Task: estimate the DFT-HSE06 result for Al4V2Hf (No. 139).
Answer: computed band gap E_g 0.00 eV

Q: What does DFT-HSE06 give for Mg2BeZn3Te6 (P3m1)?
A: The computed band gap E_g is 2.46 eV.

Task: estimate the WC result for Nb4Ta3 (No. 139) (biaxially strained by -0.8% in the (001) plane).
Answer: computed band gap E_g 0.00 eV

Q: What does DFT-r2SCAN give for BiSnNb6 (No. 200)?
A: The computed band gap E_g is 0.00 eV.

Q: What does DFT-HSE06 give for Ba2As (No. 139) ((100) biaxial strain, ε_∥ = +3%, ε_⊥ = 0)?
A: The computed band gap E_g is 0.00 eV.

Task: estimate the DFT-HSE06 result for MgCN2 (R-3m) (+2% biaxial strain in the (0001) plane, other dimensions held).
Answer: computed band gap E_g 5.17 eV

Task: estimate the optB88-vdW result for ordered Ta1.25Nb0.75Se (No. 107).
Answer: computed band gap E_g 0.00 eV

Q: What does HSE12 give for Ag3Sb (No. 59)?
A: The computed band gap E_g is 0.00 eV.
In the lab, Ag3Sb (phase not stated) shows a band gap of 0 eV (metallic, no gap).

Q: What does DFT (LDA) give for GaV2C (No. 160)?
A: The computed band gap E_g is 0.00 eV.

Q: What does DFT-HSE06 give for InCu2BSe4 (No. 82)?
A: The computed band gap E_g is 1.73 eV.

Q: What does DFT-HSE06 give for InZnRh2 (No. 123) (biaxially strained by -2% in the (110) plane)?
A: The computed band gap E_g is 0.00 eV.

Task: estimate the DFT-HSE06 result for BSiAsN4 (No. 146) (keeping the BSiPN4 lattice).
Answer: computed band gap E_g 5.93 eV